{"compound": "h-BN", "space_group": "P63/mmc", "system": "P_B center, chemical potentials referenced to the elemental phases", "method": "rev-vdW-DF2 with HSE06 band edges", "remark": "not checked against measurements", "formation energy with the Fermi level at midgap [eV]": 3.71, "q minimizing the formation energy E_f(q) at EF = Eg/2 above the VBM [e]": 0.00}
{"compound": "amorphous HfO2 with 6.7 OH per nm²", "system": "surface Hf atom (bonded to 6 O, and to O of the adsorbate; 3.0 Å below the adsorbate-free surface's top heavy atom) beside intact adsorbed MeOH, coverage 0.84 per nm²", "method": "r2SCAN+rVV10", "remark": "one small patch, and a learned potential made the glass", "shortest Hf-O bond distance [angstrom]": 2.05, "longest Hf–O bond length [angstrom]": 2.34, "d(Hf–O_ads) [angstrom]": 2.29}